Computed values

SnO2 (tetragonal, P42/mnm) with 2.08% Bi occupancy of the Sn site (5.7×10²⁰ cm⁻³) (periodic array of neutral dopants, at the undoped r2SCAN lattice, no spin-orbit coupling) was studied in DFT-r2SCAN (remark: not checked against measurements; its carriers are neither clearly free nor bound), where its calculated mean energy of the majority-spin Bi s level in the gap (above the valence band edge) equals 1.38 eV, its calculated bottom of the majority-spin Bi s level in the gap (above the valence band edge) equals 1.34 eV, its calculated top of the majority-spin Bi s level in the gap (above the valence band edge) equals 1.41 eV, its filling of the majority-spin Bi s level in the gap equals 96 % and its share on Bi of the majority-spin Bi s level in the gap equals 30 %.